Calculated properties

Fe2Si (space group P4/mmm, #123), ferromagnetic
functional: GGA-PBEsol
calculated Eg: 0.0 eV

RhNiF6 (space group P-31c, #163)
functional: HSE06 hybrid DFT
calculated Eg: 2.0 eV

La2Au2CuPt3 (space group Cm), +1.2% biaxial strain in the (001) plane
functional: r2SCAN meta-GGA
calculated Eg: 0.0 eV

TaV3Co4Ge4 (space group Cc)
functional: HSE12
calculated Eg: 0.0 eV

Bi4Ag2Mg2Sr3 (space group P-3m1, #164), (0001) biaxial strain, ε = -2.4%
functional: HSE06 hybrid DFT
calculated Eg: 0.2 eV

Sr3N2 (space group R-3c)
functional: r2SCANh
calculated Eg: 1.1 eV

MgK4AsP (space group R3m, #160)
functional: DFT-LDA
calculated Eg: 0.4 eV

BiCs4AsO5 (space group Cm, #8)
functional: AM05
calculated Eg: 2.7 eV

AlAsSiS (space group P3m1, #156)
functional: DFT-LDA
calculated Eg: 0.7 eV

YMn2B6 (space group Immm)
functional: LAK
calculated Eg: 0.0 eV

NiNbSi3 (space group Cmmm, #65), uniaxial strain ∥ [001]: -1.6%
functional: HSE06 hybrid DFT
calculated Eg: 0.0 eV

AlAu2BSe4 (space group I-4, #82)
functional: PBE0
calculated Eg: 2.0 eV

In2ZnSiO4 (space group C2/m), +3% biaxial strain in the (001) plane
functional: GGA-PBEsol
calculated Eg: 0.0 eV

Co5MoCr2 (space group Cmmm, #65)
functional: HSE06 hybrid DFT
calculated Eg: 0.0 eV

Al4NP2As (space group P3m1), on the lattice of Ga4NP2As
functional: HSE06 hybrid DFT
calculated Eg: 0.5 eV

SnMgBr6 (space group P312, #149)
functional: r2SCAN+D3(BJ)
calculated Eg: 1.1 eV